DFT results

free pair of neutral krypton and bismuth atoms, most stable electronic state found
functional: scalar-relativistic r2SCAN
gap from the lowest to the next electron configuration found with the atoms 0.8 Å apart: 0.95 eV
gap from the lowest to the next electron configuration found with the atoms 2.4 Å apart: 0.56 eV
gap from the lowest to the next electron configuration found with the atoms 2.6 Å apart: 0.08 eV
gap from the lowest to the next electron configuration found with the atoms 2.8 Å apart: 0.57 eV
gap from the lowest to the next electron configuration found with the atoms 3 Å apart: 0.93 eV

gaseous Zn(CH2Ph)Cl⁻, doublet, anion of: (benzyl)chlorozinc
functional: ωB97X-D3(BJ)
Zn–C interatomic distance (central atom to ligand): 2.077 Å
d(Zn–Cl): 2.308 Å
angle C-Zn-Cl: 112 °

aqueous conversion of [InCl2(OH)(H2O)3] (octahedral, singlet) to [InCl2(OH)(H2O)] (tetrahedral, singlet), any H2O consumed or released counted as liquid water
functional: LC-ωPBE-D3(BJ)/SMD//B3LYP-D4 with no outer waters
remark: not checked against measurements
Gibbs energy change under standard-state conditions at 25 °C: -3.1 kJ mol⁻¹

V_O + 2 F near the a-HfO2/a-In3GaZn2O8 interface, at a depth of 0.5 Å in amorphous In3GaZn2O8 from interface 1
functional: HISS
remark: one site in one model; a lower structure may be missing; not checked against measurements
E_reaction (passivation, F2 reservoir) at E_F = E_midgap of amorphous In3GaZn2O8, negative for exothermic: -7.17 eV
passivation energy, 2 HF in and H2 out, exothermic < 0, Fermi level at amorphous In3GaZn2O8 mid-gap: -1.09 eV

non-polar orthorhombic (Pbcn) Hf0.75Zr0.25O2 with uncompensated vacancies on 1.56% of the O sites, stress-free, one quasi-random Hf24Zr8O63 cell
functional: r2SCAN+rVV10
remark: not checked against measurements
minimum pseudocubic lattice parameter: 4.953 Å
intermediate-length cell edge in the pseudocubic setting: 5.179 Å
longest pseudocubic axis: 5.653 Å

gas-phase reaction InH2Me → InH2 + Me
functional: CCSD(T)//PBE0-D3(BJ)
remark: not checked against measurements
bond dissociation enthalpy (BDE) at 298 K: 268.7 kJ mol⁻¹

Co(CO)* dissociation to Co* + CO* over Al/Co-terminated CoAl(110)
functional: optB88-vdW//rev-vdW-DF2
remark: the same calculation in rev-vdW-DF2 missed its lab check; the program warned about an electronic state
E_TS − E_IS, with the adsorbed reactant as initial state: 0.06 eV

gaseous CaMe2⁻, doublet, anion of: dimethylcalcium
functional: ωB97X-D3(BJ)
ZPE correction: 1.749 eV

intermetallic Ir2Al9 (P21/c)
functional: rev-vdW-DF2
d_min(Al-Al): 2.741 Å
minimum Al-Ir distance: 2.467 Å

reaction Co(CH2CHCH2)(CO)3(g) + 4 SiH3Cl(g) → CoSi2(s) + CH3CHCH2(g) + 2 SiCl2(g) + 3 CO(g) + 11/2 H2(g)
functional: RPBE//rev-vdW-DF2
remark: this method missed its lab check, putting depositions too far uphill
electronic contribution to the reaction energy: 2.88 eV
Gibbs reaction energy at 200 °C, all gases at 1 bar each: -1.44 eV
Gibbs reaction energy at 300 °C, all gases at 1 bar each: -2.26 eV
Gibbs reaction energy at 400 °C, all gases at 1 bar each: -3.08 eV

Si(100)-(2×1), with one Cl on each dimer atom, surface Cl atom (bonded to Al of the adsorbate; 2.8 Å above the adsorbate-free surface's top heavy atom) beside reacted AlEt3 (split into C4H10AlCl (with Cl from the slab, with no bond to the surface) and C2H5 (on Si)), coverage 0.85 per nm²
functional: HSE06 ΔSCF on r2SCAN+rVV10 geometries
remark: its lab check passed, but had no case like this; other products may be lower
Cl 2p3/2 XPS binding energy referred to the vacuum level of the surface before adsorption and calibrated to a single measured peak: 203.94 eV

I-adsorbed Al(111) (θ = 10.9 I/nm², initially adsorbate-free surface), simulation cell with a 0.83 nm² cross-section parallel to the surface
functional: r2SCAN+rVV10
remark: a rebuilt layer, which a real surface needn't reach; from a provisional projection
arithmetic mean of the I-Al ICOHP over added I atoms bonded to 1 Al: -5.97 eV
avg. I-Al bond order from ICOBI, added I on 1 Al: 1.02